| Compound | Case | Functional | Remark | Result |
|---|---|---|---|---|
| a-SiOC (9 at.% C, H-free, Si<sub>42</sub>C<sub>10</sub>O<sub>64</sub> supercell) | reaction Si-O + CH3OH → Si-OCH3 + H-O of one molecule with one Si-O bond, pre-reaction complex at one representative 1.66 Å Si–O bond, attacked Si coordinated by 3 O and 1 C, leaving O by 2 Si, Si–O–Si angle 129° | r2SCAN+rVV10 | the glass is a bond-switching model | Bader charge on the attacked Si atom 3.14 e; Bader charge q(O) of the leaving atom -1.63 e; Bader charge of the oxygen from the molecule -1.19 e; net atomic charge of the transferred H from Bader analysis 0.62 e |
| borosilicate glass with a 4:15 molar ratio of boron to silicon (model composition Si<sub>30</sub>B<sub>8</sub>O<sub>72</sub>) | reaction Si-O + H2 → Si-H + H-O of one molecule with one Si-O bond, reactant geometry with the molecule by one typical bond, r(Si–O) = 1.63 Å, θ(Si–O–Si) = 124°, CN(attacked Si) = 4 O, CN(leaving O) = 2 Si | r2SCAN+rVV10 | the glass is a bond-switching model | Bader charge on the attacked Si atom 3.25 e; Bader charge q(O) of the leaving atom -1.63 e; AIM charge on the attacking hydrogen atom from the reactant molecule 0.00 e; net atomic charge of the transferred H from Bader analysis 0.00 e |
| SiOₓ glass (x = 1.5, simulated as Si<sub>44</sub>O<sub>66</sub>) | reaction Si-O + NH3 → Si-NH2 + H-O of one molecule with one Si-O bond, reactant geometry with the molecule by one typical bond, r(Si–O) = 1.63 Å, θ(Si–O–Si) = 156°, CN(attacked Si) = 4 O, CN(leaving O) = 2 Si | r2SCAN+rVV10 | the glass is a bond-switching model | Bader charge on the attacked Si atom 3.27 e; Bader charge q(O) of the leaving atom -1.64 e; Bader charge of the nitrogen from the molecule -1.20 e; net atomic charge of the transferred H from Bader analysis 0.41 e |